{"formula": "hexagonal Ni4AlAs3", "sg": "P-6m2, no. 187", "xc": "r²SCAN+DMFT at 600 K with a fixed double counting", "magnetic ions' share of the states at the poorer edge of the gap by DMFT, taken as 0 if there is no gap or a wide band sets it [%]": 0.00}